Simulation summary

wurtzite AlN (#186), H–H defect pair (H_{i}–H_{i}), charge 0, C3v symmetry, local vibrational mode: the 3rd highest of 3, mainly a rattling of the whole H2 molecule by r2SCAN → fraction of the mode's kinetic energy on the other of the two defect H atoms 0.42, proportion of the vibrational mode's kinetic energy carried by one atom of the defect's hydrogen pair 0.40, angle between the c axis and the displacement of the other of the two H atoms in the defect 0 deg
4H-CSi, F–F defect pair (F_{i}–F_{i}), 4H polytype, charge 0, C1 symmetry, local vibrational mode: the 2nd highest of 2, in a phonon gap by r2SCAN → fractional contribution to the mode kinetic energy from a C neighbour 1.57 Å away from the F of the defect 0.45, kinetic energy distribution (KED) fraction of the mode for the defect F nearest C 0.09, fractional contribution to the mode kinetic energy from a Si neighbour 1.67 Å away from the F of the defect 0.07, kinetic energy distribution (KED) fraction of the mode for the defect F nearest Si 0.03, mode KE fraction on one nearby C 0.03, fractional contribution to the mode kinetic energy from a Si neighbour 1.83 Å away from the F of the defect 0.03
alpha-Al2O3, C–H defect pair (C_{Al}–H_{i}), charge +2, C1 symmetry, local vibrational mode: the 4th highest of 6, a bend or wag of H across its bond to O by r2SCAN (remark: may depend on the cell's size and k-points) → mode kinetic energy fraction on the defect H 0.94, mode kinetic energy fraction on O at 1.01 Å from the defect's H 0.03, polar angle θ of the displacement relative to c (defect H) 56 deg
monoclinic Ga2O3, H interstitial defect (H_{i}), charge +1, Cs symmetry, local vibrational mode: the highest of 3, mainly a stretch of O-H by r2SCAN → mode kinetic energy fraction on the defect H 0.91, mode kinetic energy fraction on O at 1.06 Å from the defect's H 0.08
diamond cubic Si, Sb–H defect pair (Sb_{Si}–H_{i}), charge 0, C3v symmetry, local vibrational mode: the highest of 2, mainly a stretch of Si-H by r2SCAN → mode kinetic energy fraction on the defect H 0.98, fractional contribution to the mode kinetic energy from a Si neighbour 1.56 Å away from the H of the defect 0.02, displacement angle θ relative to ⟨111⟩ (defect H) 0 deg
alpha-quartz SiO2 (P3221), interstitial N, charge -1, C1 symmetry, local vibrational mode: the only one, mainly a stretch of O-N, in a phonon gap by r2SCAN → mode kinetic energy fraction on the defect N 0.52, mode kinetic energy fraction on O at 1.46 Å from the defect's N 0.38, fractional contribution to the mode kinetic energy from a Si neighbour 1.70 Å away from the N of the defect 0.03, polar angle θ of the displacement relative to c (defect N) 62 deg
sphalerite TeZn, N–H defect pair (N_{Te}–H_{i}), charge 0, C3v symmetry, local vibrational mode: the 3rd highest of 5, 2-fold degenerate by r2SCAN → mode kinetic energy fraction on the defect N 0.83, mode kinetic energy fraction on the defect H 0.07, kinetic energy fraction of the mode localised on the largest contributor of the 3 Zn neighbours at 2.00 Å from the defect N 0.03, 2nd largest fractional contribution to the mode kinetic energy among the 3 Zn neighbours 2.00 Å away from the N of the defect 0.03, fraction of the mode's kinetic energy on a Zn atom 2.00 Å from the defect's N atom (3rd largest fraction among 3 such atoms) 0.03
zinc-blende SiGe (F-43m), interstitial H next to interstitial H, an ordered alloy, charge 0, C2v symmetry, local vibrational mode: the highest of 4, mainly a stretch of H-H by r2SCAN → proportion of the vibrational mode's kinetic energy carried by one atom of the defect's hydrogen pair 0.50, fraction of the mode's kinetic energy on the other of the two defect H atoms 0.50, displacement angle θ relative to ⟨110⟩ (one H of the two in the defect) 4 deg
c-In2O3, C–H defect pair (C_{O}–H_{i}), charge +1, C1 symmetry, local vibrational mode: the 5th highest of 6, mainly a stretch of In-C by r2SCAN → mode kinetic energy fraction on the defect C 0.90, mode kinetic energy fraction on In at 2.09 Å from the defect's C 0.05, displacement angle θ relative to ⟨100⟩ (defect C) 13 deg
ordered Hf0.5Zr0.5O2 (#7), vacancy–H defect pair (V_{Hf}–H_{i}), polar orthorhombic phase, Hf and Zr in alternate (001) planes, charge -3, C1 symmetry, local vibrational mode: the 2nd highest of 2, a bend or wag of H across its bond to O by r2SCAN → mode kinetic energy fraction on the defect H 0.82, mode kinetic energy fraction on O at 0.97 Å from the defect's H 0.12
hexagonal BN, vacancy–H defect pair (V_{N}–H_{i}), at the measured lattice, charge 0, Cs symmetry, local vibrational mode: the only one, mainly a stretch of B-H by r2SCAN → mode kinetic energy fraction on the defect H 0.92, fractional contribution to the mode kinetic energy from a B neighbour 1.18 Å away from the H of the defect 0.08, polar angle θ of the displacement relative to c (defect H) 45 deg
alpha-GaN, Be–H defect pair (Be_{Ga}–H_{i}), charge 0, C3v symmetry, local vibrational mode: the 4th highest of 5, in a phonon gap by r2SCAN → mode kinetic energy fraction on the defect Be 0.32, mode kinetic energy fraction on N at 1.01 Å from the defect's H 0.30, fractional contribution to the mode's kinetic energy from the larger contributor of 2 nitrogen atoms 1.70 Å from the defect's beryllium 0.04, KE(N)/KE(mode) for N at 1.70 Å from defect Be (lower ratio of 2 such atoms) 0.04, mode kinetic energy fraction on N at 1.71 Å from the defect's Be 0.04, mode kinetic energy fraction on the defect H 0.02
GaInO4Zn (#10), N–H defect pair (N_{O}–H_{i}), Ga and Zn ordered in rows, charge 0, Cs symmetry, local vibrational mode: the 2nd highest of 3, a bend or wag of H across its bond to N by r2SCAN → mode kinetic energy fraction on the defect H 0.92, mode kinetic energy fraction on the defect N 0.07
monoclinic HfO2 (#14), O–O defect pair (O_{i}–O_{i}), charge +2, C1 symmetry, local vibrational mode: the only one, mainly a stretch of O-O by r2SCAN → share of the mode's kinetic energy (on the defect's O with the longer distance to its nearest O) 0.50, normalised kinetic energy distribution (KED) weight in the mode for a neighbouring O atom 1.49 Å away from the defect's O 0.49
zinc blende AsGa (#216), Si–H defect pair (Si_{Ga}–H_{i}), charge 0, C3v symmetry, local vibrational mode: the 2nd highest of 3, a bend or wag of H across its bond to Si, 2-fold degenerate by r2SCAN → mode kinetic energy fraction on the defect H 0.99
monoclinic ZrO2 (P21/c), N on O's site next to interstitial H, charge +2, at a 3-fold site of O, C1 symmetry, local vibrational mode: the highest of 3, mainly a stretch of N-H by r2SCAN → mode kinetic energy fraction on the defect H 0.93, mode kinetic energy fraction on the defect N 0.07